LDA run on Ge4SSe3 (space group Pm) finished: m_e* = 0.23 m0